First-principles data

ωB97X-D3(BJ) predicts that a gas-phase ligand-exchange intermediate (reactants RhH2F4 + AlH3, products RhH3F3 + AlH2F) (quartet, whose only reacting bonds are the old Rh-F and the new Al-F) has a Rh-F internuclear distance for the bond broken in going from reactants to products of 2.07 Å, a Mayer bond order of the Rh–F bond broken in the reaction of 0.34, an Al-H internuclear distance for the bond broken in going from reactants to products of 3.25 Å, a Mayer bond order of the Al–H bond broken in the reaction of 0.04, a Rh-H bond distance (bond that forms during the reaction) of 4.99 Å and a Mayer bond order of the Rh–H bond formed in the reaction of 0.00.